formula; symmetry; case; theory; remark; electron band mass [m₀]
triclinic C6H6N2O2Se; P-1; -; LDA; -; 2.24
triclinic C14H14N4O4; P-1; under an applied pressure of 4 GPa; TASK; doubtful; 2.14
orthorhombic CrFCl2; Immm; +2% biaxial strain parallel to (001); r2SCAN+rVV10; doubtful; 1.16
hexagonal barium palladium oxide (BaPdO3); P63mc; -; PBEsol; -; 1.50